First-principles data

compound	symmetry	functional	cell volume per atom [A^3/atom]
Ca₃BaO₄	#221	rSCAN	16.2